DFT results

We ran PBEsol on Al2AsPSe6Te2 in No. 1 (in the Ga2AsPSe6Te2 lattice) (remark: doubtful) and found that its one-third of the trace of the high-frequency dielectric tensor is 12.39 and its zero-frequency electronic refractive index (directional average) is 3.520. When SrPb2Bi in No. 123 ((110) in-plane biaxial strain of +0.8%) is calculated with r²SCAN, the avg. Fermi velocity v_F is 6.395 10⁵ m/s, the strain-induced change in total energy is 0.962 meV/atom and the average in-plane stress (tensile positive) is 0.603 GPa. When B5P2AsBi2 in No. 5 is calculated with PBEsol+D3(BJ), the computed band-gap energy is 0.78 eV. We ran HSE06 on Hf3ZrSe8 in No. 164 (under an applied pressure of 2 GPa) and found that its computed lowest direct band-gap energy E_dir is 1.663 eV. We ran r²SCAN on ScZn2Sb in I4/mmm (on the lattice of ScAu2Sb) and found that its density of states N(E) averaged over approximately E_F ± 0.2 eV is 0.638 states/eV per atom, its avg. Fermi velocity v_F is 5.952 10⁵ m/s, its isotropically averaged Drude plasma energy is 6.257 eV, its free-carrier plasma energy in the ab plane is 5.868 eV, its intraband plasma frequency ω_p (E ∥ c) is 6.970 eV and its product of resistivity and electron mean free path, averaged over directions is 9.239 10⁻¹⁶ Ω m². We ran EAM (force field) on Zr3TiAu4Al4 in C2/m (remark: doubtful: it relaxed to a cell whose proportions differ from the given one's by over 8%) and found that its Voigt–Reuss–Hill shear modulus is 23.45 GPa, its Young's modulus (Voigt–Reuss–Hill average) is 65.55 GPa, its Γ-point frequency of the computational cell's topmost phonon branch is 241.8 cm^-1, its isotropic Poisson ratio (VRH) is 0.398, its polycrystalline longitudinal elastic wave velocity v_l is 3.983 km/s and its transverse acoustic velocity v_T in polycrystalline form is 1.641 km/s. We ran revTPSS on SrCu4Ag in No. 216 and found that its ΔH_f is 0.04 eV/atom. When AgCuAl2Te4 in No. 82 ((100) in-plane biaxial strain of +3%) is calculated with CAM-B3LYP, the computed band-gap energy is 4.29 eV. We ran r²SCAN on Y2Co2RhSn in No. 12 (in the Y2Co2RhGe lattice) (remark: without LO-TO splitting) and found that its highest-frequency Γ mode without LO–TO splitting is 355 cm^-1. We ran SCAN on Na2TiCrS4 in No. 10 and found that its magnetization M is 0.50 μB per atom. We ran LAK on Sc3Al4Ge2 in No. 189 and found that its V/N is 18.2 Å^3/atom. When Mo2NbSb in No. 131 is calculated with PBEsol, the lowest zone-center optical phonon frequency (negative if imaginary) is 109.8 cm^-1, the e-ph resistivity at 300 K (I ∥ ab) is 18.00 uOhm cm, the ρ_ph(300 K) along c is 17.19 uOhm cm, the dimensionless electron–phonon coupling λ_el-ph is 0.485 and the mean free path of electrons at 300 K is 5.911 nm. When MgHfAuZn in No. 216 is calculated with r²SCAN, the ΔH_f is -0.40 eV/atom. We ran HSE06 on bronze-phase titania and found that its computed lowest direct band-gap energy E_dir is 4.548 eV. When TiO2 (anatase, I41/amd) is measured, the smallest direct gap is 3.5 eV. When InGa2As3 in No. 119 is calculated with HISS, the computed lowest direct band-gap energy E_dir is 1.170 eV. We ran MACE-MPA-0 (machine-learned potential) on In5Al3Sb8 in No. 8 and found that its lowest zone-center optical phonon frequency (negative if imaginary) is 31.03 cm^-1. We ran PBEsol on Ag2HgSnS4 in No. 121 (uniaxially strained by +1% along [001], zero transverse strain) and found that its lowest zone-center optical phonon frequency (negative if imaginary) is 29.07 cm^-1. We ran optB88-vdW on Zn2SnSiN4 in No. 6 (remark: doubtful: it includes the strain energy of another functional's geometry) and found that its ΔH_f is -0.45 eV/atom. When SrCu2 in P6/mmm is calculated with PBEsol, the stiffness matrix element C13 is 36.27 GPa, the stiffness matrix element C33 is 61.12 GPa, the stiffness matrix element C44 is 28.11 GPa, the isotropically averaged Drude plasma energy is 5.149 eV, the free-carrier plasma energy in the ab plane is 5.538 eV and the intraband plasma frequency ω_p (E ∥ c) is 4.266 eV. We ran rev-vdW-DF2 on Sr2TeBr2 in No. 166 (uniaxially strained by +2.25% along [0001], zero transverse strain) and found that its strain-induced change in total energy is 1.017 meV/atom and its uniaxial stress (tension positive) is 0.367 GPa. We ran PBEsol on Si3GeSn2 in I-4m2 (+2% biaxial strain in the (001) plane) and found that its V/N is 25.5 Å^3/atom. We ran rVV10 on In5GaSe3S3 in No. 156 and found that its stiffness matrix element C44 is 10.19 GPa and its isotropic Poisson ratio (VRH) is 0.280. We ran GFN1-xTB (tight binding) on 10H-carborundum in No. 156 ((10-10) in-plane biaxial strain of -0.5%) and found that its computed lowest direct band-gap energy E_dir is 2.985 eV. In the lab, unstrained SiC (cubic, F-43m) shows a smallest direct gap of 6.0 eV (300 K). We ran r²SCAN on Co3NiFe4 in No. 229 (remark: without LO-TO splitting) and found that its highest-frequency Γ mode without LO–TO splitting is 310 cm^-1.